First-principles data

1. baddeleyite-type hafnium oxide, strontium substitutional on hafnium, N↑ − N↓ equivalent to 1 μB at q = +1 and 0 μB at q = 0, higher-lying local minimum at q = 0: HSE06 hybrid DFT (remark: such energies were too low in their lab check) vertical emission energy if radiative (electron capture at charge +1) 3.54 eV
2. diamond cubic silicon in Fd-3m, pair made of the hydrogen interstitial and a substitutional gold atom, μ<sub>tot</sub>(q = 0) = 2 μB, μ<sub>tot</sub>(q = -1) = 1 μB: DD-r²SCAN (remark: the spin is unsure; such values missed their lab check) vertical emission energy if radiative (electron capture at charge 0) 0.36 eV, vertical photoionization energy (electron release from charge -1) 0.69 eV, vertical emission energy if radiative (hole capture at charge -1) 0.45 eV, vertical photoionization energy (hole release from charge 0) 0.79 eV
3. zinc-blende gallium arsenide, arsenic antisite on the gallium site, μ<sub>tot</sub>(q = +1) = 1 μB, μ<sub>tot</sub>(q = 0) = 0 μB: DD-r²SCAN (remark: this level is far from its measurements; such values missed their lab check) vertical emission energy if radiative (electron capture at charge +1) 0.41 eV, vertical photoionization energy (electron release from charge 0) 0.65 eV, vertical emission energy if radiative (hole capture at charge 0) 0.70 eV, vertical photoionization energy (hole release from charge +1) 0.94 eV
4. beta-silicon nitride in P6<sub>3</sub>/m, rhodium interstitial, μ<sub>tot</sub>(q = 0) = 1 μB, μ<sub>tot</sub>(q = -1) = 0 μB: HISS (remark: such values missed their lab check) vertical emission energy if radiative (electron capture at charge 0) 0.55 eV, vertical photoionization energy (electron release from charge -1) 2.91 eV, vertical emission energy if radiative (hole capture at charge -1) 3.71 eV, vertical photoionization energy (hole release from charge 0) 6.07 eV